crystal  symmetry  system  method  remark  formation enthalpy [eV]
CuHg2InSe4  Cm  neutral copper vacancy, 32-atom cell, chemical potentials of the pure elements  r2SCAN  -  0.67
MoNbTe8V2  Pmm2  neutral vanadium vacancy (site 2 of 2), 24-atom cell, chemical potentials of the pure elements  r2SCAN  doubtful: it includes the strain energy of another functional's geometry  2.66
CSi6  R3m  neutral silicon vacancy (site 10 of 12), Si-rich limit, 42-atom supercell  HSE06  doubtful: it includes the strain energy of another functional's geometry  3.28
Ga2Al2AsSb3  P3m1  neutral Ga-on-Al antisite (site 2 of 2), 32-atom cell, from the pure elements  HSE06  doubtful: it includes the strain energy of another functional's geometry  0.09
Zn7S5Te2  Cm  neutral Zn vacancy (site 3 of 7), 28-atom cell, from the pure elements  HSE06  doubtful: it includes the strain energy of another functional's geometry  3.66
Fe2Pd  Fd-3m  neutral iron vacancy, Pd-rich limit, 24-atom supercell  SevenNet-l3i5 (machine-learned potential)  -  0.67
Br3Ru  P6_3/mcm  neutral copper interstitial, Ru-rich limit, 24-atom supercell  r2SCAN+rVV10  -  0.07
HfPdRhSn  F-43m  neutral rhodium vacancy, 32-atom cell, chemical potentials of the pure elements  SevenNet-l3i5 (machine-learned potential)  -  1.02
Cd3STe2  Imm2  neutral lithium interstitial, 30-atom cell, chemical potentials of the pure elements  PBEsol  -  -0.23
HfZn8  I4/mmm  neutral hydrogen interstitial, Hf-rich limit, 27-atom supercell  HSE06  doubtful: it includes the strain energy of another functional's geometry  0.35
CuCo3Ni2S8  R3m  neutral Cu-on-Ni antisite (6-fold site), 28-atom cell, from the pure elements  r2SCAN+rVV10  doubtful: it includes the strain energy of another functional's geometry  1.24
La2Pd6Zn  P-3m1  neutral boron interstitial, 27-atom cell, chemical potentials of the pure elements  HSE06  doubtful: it includes the strain energy of another functional's geometry  1.35
Mn3NbTi2  P4/mmm  neutral niobium-on-manganese antisite (next to 8 Ti), 24-atom cell, chemical potentials of the pure elements  PBEsol  -  1.43
BiMgRb  P4/nmm  neutral bismuth vacancy, 24-atom cell, chemical potentials of the pure elements  PBEsol  -  2.78
Cu2Pt9Ta  P4/mmm  neutral tantalum-on-copper antisite, 24-atom cell, chemical potentials of the pure elements  MACE-MPA-0 (machine-learned potential)  -  -2.57
Pt5W  R32  neutral tungsten-on-platinum antisite (next to 9 Pt and 3 W), Pt-rich limit, 24-atom supercell  SCAN  doubtful: it includes the strain energy of another functional's geometry  1.21